Simulation summary

Q: What does LDA give for scandium tin nitride (ScSnN) (#187) (P = 10 GPa)?
A: The near-Fermi-level density of states (DOS, window half-width ≈ 0.2 eV) is 0.222 states/eV per atom.

Task: estimate the LDA result for BaPd₂Ga intermetallic (#166).
Answer: near-Fermi-level density of states (DOS, window half-width ≈ 0.2 eV) 0.473 states/eV per atom and mean Fermi speed 5.225 10⁵ m/s

Q: What does HSE06 give for MnCo₂In₃ intermetallic (#123)?
A: The near-Fermi-level density of states (DOS, window half-width ≈ 0.2 eV) is 0.428 states/eV per atom, the spin polarisation near the Fermi level is -60.67 % and the largest single-site spin moment (m_max) is 3.959 μ_B.

Q: What does LDA give for Ca2SnPbAsP (P4mm)?
A: The near-Fermi-level density of states (DOS, window half-width ≈ 0.2 eV) is 0.241 states/eV per atom.

Q: What does TPSS give for YbCu₂ intermetallic (#227) (with the lattice vectors of YbPt₂) (remark: 4f moments left out)?
A: The near-Fermi-level density of states (DOS, window half-width ≈ 0.2 eV) is 0.688 states/eV per atom and the largest single-site spin moment (m_max) is 0.000 μ_B.

Q: What does HSE12s give for Pd₅Cu₄ intermetallic (#139)?
A: The near-Fermi-level density of states (DOS, window half-width ≈ 0.2 eV) is 0.297 states/eV per atom.

Task: estimate the revTPSS result for Ge7Si2C (R3m).
Answer: near-Fermi-level density of states (DOS, window half-width ≈ 0.2 eV) 0.087 states/eV per atom

Task: estimate the r2SCAN result for Mn₄Al intermetallic (#87).
Answer: near-Fermi-level density of states (DOS, window half-width ≈ 0.2 eV) 1.189 states/eV per atom